Calculated properties

At the ωB97X-D3(BJ) level, gaseous IrH(acac)Br(CO) (acac: acetylacetonate) shows a dipole moment of 6.56 D.

At the DD-r2SCAN level, substitutional rhodium in diamond-cubic Ge (Fd3̄m, No. 227) (ground-state structure at each charge state q) shows an isotropic principal value of the elastic dipole (positive if it expands the crystal) (charge +1, Fermi level at the valence band top) of -1.6 eV.

At the RPBE level, Ta diffusion along the Σ5 (001) twist grain boundary in fcc Rh (remark: the same calculation in r2SCAN missed its lab check; may depend on the cell's width) shows a migration barrier of the Ta interstitial or interstitialcy (along [310]) of 1.03 eV and a migration barrier of the Ta interstitial or interstitialcy (along [-130]) of 1.05 eV.

According to r2SCAN on HSE06 geometries, the complex formed by an oxygen-for-arsenic substitution and a selenium-for-arsenic substitution in zinc-blende GaAs (charge +1, spin 1/2, about Cs symmetry, nucleus: As with 4 Ga at 2.45 to 2.46 Å, 6.22 Å from the atom with the most spin, mean of 2 alike) (remark: this charge is never the stable one) has a net spin on the atom (in its Voronoi cell) of 0.020 electrons.

According to DFT-r2SCAN, antipolar orthorhombic (Pbca) HfO2 with Sr on 3.12% of the cation sites and compensating vacancies on 1.56% of the O sites (clamped to the polar phase's (001) plane at +2% biaxial strain, in its own lowest orientation, one quasi-random Hf31SrO63 cell) (remark: not checked against measurements) has an energy relative to the polar Pca21 film of -27.6 meV per formula unit.

At the TASK on r2SCAN geometries level, 4H-SiC (P63mc) with a substitutional Zn concentration of 1.3×10²¹/cm³ (2.78% of Si lattice sites) (neutral dopants periodically arranged on hexagonal sites (4 C neighbors, symmetry 3m), undoped lattice constants from r2SCAN, SOC omitted) (remark: not checked against measurements; another form is close in energy, and other methods may prefer it; its carriers are neither clearly free nor bound) shows a shift of the conduction band edge on doping (aligned at the host's cores) of 0.135 eV, a spectral weight kept by the conduction band edge of 97 %, a share of the conduction band edge on Zn of 0.9 % and a spin splitting of the conduction band edge (minority minus majority) of 0.021 eV.

At the r2SCAN+rVV10 level, the reaction Si-O + H2 → Si-H + H-O of one molecule with one Si-O bond in SiO₂ glass of ordinary density modelled by the bond-switching method (transition state for attack on a representative 1.62 Å Si–O bond, attacked Si coordinated by 4 O, leaving O by 2 Si at 127° to that bond) (remark: the glass is a bond-switching model) shows a Bader charge of the attacked Si of 3.20 e, a Bader charge of the leaving O of -1.52 e, a Bader charge of the molecule's attacking H of -0.61 e and a Bader charge of the transferred H of 0.56 e.

At the r2SCAN+rVV10//rev-vdW-DF2 level, the reaction Co(iPr-amd)2(g) + 2 SiH4(g) → CoSi2(s) + 2 CH3CH(CH3)NCCH2(g) + 2 CH3CN(g) + C2H4(g) + 7 H2(g) (iPr-amd: N,N'-diisopropylacetamidinate) (remark: this method missed its lab check, putting depositions too far uphill) shows an electronic reaction energy of 5.87 eV, a reaction free energy with each gas at 1 bar (200 °C) of -1.51 eV, a reaction free energy with each gas at 1 bar (300 °C) of -2.81 eV and a reaction free energy with each gas at 1 bar (400 °C) of -4.12 eV.